Computed values

Compound & Space group & Method & L* (CIELAB colour) & CIELAB red-green coordinate a* & b* & C*$_{ab}$ \\
\hline
YIrZn & P-62m & r²SCAN & 80 & 2 & 0.00 & 2 \\